Computed values

clean Mo(110), bis(cyclopentadienyl)ruthenium adsorbed, 1.12 nm² cell; rev-vdW-DF2//r2SCAN+rVV10 (remark: this method missed its lab check on desorption; crowded by its periodic images; the adsorbed molecule has a nearly broken bond); energy change on adsorption of the intact molecule (negative if bound) -3.60 eV
amorphous SiO2 with 4.1 OH/nm², Mo(CO)6 adsorbed on a full inhibitor layer of butanoic acid (bound by nPrCOOH + OH* → C4H7O2* + H2O; 3.4 per nm²), 1.45 nm² cell; ωB97M-V//r2SCAN+rVV10 (remark: not checked against measurements; one patch of a glass that a learned potential made; the slab has a lower form); energy change on adsorption of the intact molecule (negative if bound) -0.59 eV
clean W(110), tricarbonyl(cycloheptatriene)molybdenum adsorbed on a full inhibitor layer of acetic acid (bound by AcOH → C2H3O2* + ½ H2; 7.4 per nm²), 1.48 nm² cell; rev-vdW-DF2//r2SCAN+rVV10 (remark: not checked against measurements); energy change on adsorption of the intact molecule (negative if bound) -0.57 eV
clean Cu(111), bis(ethylcyclopentadienyl)ruthenium adsorbed on a full inhibitor layer of ethanol (bound by EtOH → C2H5O* + ½ H2; 4.7 per nm²), 1.48 nm² cell; optB88-vdW//r2SCAN+rVV10 (remark: not checked against measurements); energy change on adsorption of the intact molecule (negative if bound) -0.75 eV
bare Ru(0001), H2O adsorbed on a full inhibitor layer of butanethiol (bound by BuSH → C4H9S* + ½ H2; 5.7 per nm²), 1.57 nm² cell; RPBE//r2SCAN+rVV10 (remark: r2SCAN+rVV10 missed its lab check on layers' densities and losses); energy change on adsorption of the intact molecule (negative if bound) 0.88 eV
amorphous Al2O3 with 7.2 OH/nm², MoO2Cl2 adsorbed on a full inhibitor layer of butyltrihydroxysilane (bound by Si(nBu)(OH)3 + OH* → SiC4H11O3* + H2O; 3.6 per nm²), less one molecule per cell,, 1.11 nm² cell; rev-vdW-DF2//r2SCAN+rVV10 (remark: not checked against measurements; one patch of a glass that a learned potential made; the reference layer relaxed to a lower form; the slab has a lower form); energy change on adsorption of the intact molecule (negative if bound) -0.83 eV
amorphous Si3N4 with 4.3 NH2 and 4.3 NH per nm², tetrakis(dimethylamido)hafnium adsorbed on a full inhibitor layer of butylamine (bound by BuNH2 → C4H11N*; 1.7 per nm²), less one molecule per cell,, 1.16 nm² cell; ωB97M-V//r2SCAN+rVV10 (remark: not checked against measurements; one patch of a glass that a learned potential made; the slab has a lower form); energy change on adsorption of the intact molecule (negative if bound) -1.79 eV
TiN (100), bare, bis(ethylcyclopentadienyl)ruthenium adsorbed on a full inhibitor layer of methanethiol (bound by MeSH → CH3S* + ½ H2; 6.2 per nm²), less one molecule per cell,, 1.78 nm² cell; r2SCAN+rVV10 (remark: not checked against measurements); energy change on adsorption of the intact molecule (negative if bound) -0.68 eV
amorphous Ta2O5 with 4.7 OH/nm², bis(cyclopentadienyl)dimethylhafnium adsorbed, 1.27 nm² cell; rev-vdW-DF2//r2SCAN+rVV10 (remark: not checked against measurements; one patch of a glass that a learned potential made; the slab has a lower form); energy change on adsorption of the intact molecule (negative if bound) -1.15 eV
amorphous HfO2 with 6.7 OH per nm², HCOOH adsorbed, 1.19 nm² cell; HSE06-D3(BJ)//r2SCAN+rVV10 (remark: not checked against measurements; one patch of a glass that a learned potential made); energy change on adsorption of the intact molecule (negative if bound) -1.19 eV
Cu2O(100) with 5.6 bridging OH per nm² (a model of copper's native oxide), butanethiol adsorbed, 1.43 nm² cell; r2SCAN+rVV10 (remark: not checked against measurements); energy change on adsorption of the intact molecule (negative if bound) -0.78 eV